DFT results

With r2SCAN+rVV10, we obtain for SnPb [Immm] an atomic volume of 29.4 A^3/atom.